Computed values

Formula & System & Theory & Remark & Result \\
\hline
a Si dangling bond (backed by three Si) near the interface of Si2N2O on Si(001) & 1.0 Å into the Si from interface 2, total charge 0, reaction: Si• + H2O → Si-OH + H & r2SCAN+rVV10 & one path at one site in one model; the bonds that change differ from those named; the released atom ends up bonded, not free; not checked against measurements & energy at the top of the minimum-energy path relative to the unreacted neutral dangling bond and isolated H₂O 0.90 eV; final-state energy relative to the isolated neutral dangling bond and gas-phase H₂O -0.32 eV \\
threefold-coordinated Ga with a dangling bond, bonded to two Sb and one O, near the interface of Al₂O₃ on the Ga-terminated GaSb(001) surface & 0.2 Å into the GaSb from interface 1, the upper cation-terminated (001) face of GaSb against Al2O3, total charge 0, reaction: Ga• + H2O → Ga-OH + H & DFT (r2SCAN) & one path at one site in one model; more than one step, with one saddle converged; the released atom ends up bonded, not free; not checked against measurements & energy at the top of the minimum-energy path relative to the unreacted neutral dangling bond and isolated H₂O 0.49 eV \\
•Si≡Si3 defect near the HfO₂/Si(001) interface & 0.7 Å into the Si from interface 2, the lower (001) face of Si against HfO2, total charge 0, reaction: Si• + H2O → Si-OH + H & RPBE & one path at one site in one model; the bonds that change differ from those named; the released atom ends up bonded, not free; only one step of a longer route, starting from an intermediate; not checked against measurements & energy at the top of the minimum-energy path relative to the unreacted neutral dangling bond and isolated H₂O 0.25 eV; final-state energy relative to the isolated neutral dangling bond and gas-phase H₂O -1.37 eV \\
SiO₂ on biaxially strained Si₀.₇₅Ge₀.₂₅(110) (in-plane lattice constant of Si) & Si dangling bond (backed by three Si, a centre of the Pb family) near the interface, 0.7 Å into the Si0.75Ge0.25 from interface 2, total charge 0, reaction: Si• + H2O → Si-OH + H & hybrid DFT (HSE06) & one path at one site in one model; the bonds that change differ from those named; the released atom ends up bonded, not free; not checked against measurements & energy at the top of the minimum-energy path relative to the unreacted neutral dangling bond and isolated H₂O 1.30 eV \\